Q: What does transition-state theory on HSE06-D3(BJ)//r2SCAN+rVV10 give for the reaction Si2H6(g) + H* → SiH3* + SiH4(g) (exchange with a surface group; the molecule's Si atom gives one of its own H atoms to the leaving group, and takes the surface's) at a surface Si atom at a step's edge on H-covered Si(001)-2×1 with unrebonded SB steps (4.73 nm² cell) (remark: not checked against measurements)?
A: The log₁₀ of the first-order rate constant for reaction from the adsorbed state, in s⁻¹, at 800 °C is 4.3 and the log₁₀ of the first-order rate constant for reaction from the adsorbed state, in s⁻¹, at 1000 °C is 5.5.

Q: What does transition-state theory on HSE06-D3(BJ)//r2SCAN+rVV10 give for the etch step (*O)3SiCl + HF(g) + H2O(g) → (*O)3SiF + HCl(g) + H2O(g) (HF replacing Cl, with H2O as the proton's relay) on (101)-oriented SiO<sub>2</sub> in the alpha-cristobalite phase with 4.9 surface Cl atoms per nm² (1.63 nm² cell) (remark: r2SCAN+rVV10 missed its lab check on barriers; a higher saddle may lie on the way)?
A: The base-10 logarithm of the first-order rate constant in s⁻¹ for reaction of the adsorbed reactant at 25 °C is -3.8, the base-10 logarithm of the first-order rate constant in s⁻¹ for reaction of the adsorbed reactant at 250 °C is 2.1 and the base-10 logarithm of the first-order rate constant in s⁻¹ for reaction of the adsorbed reactant at 600 °C is 5.2.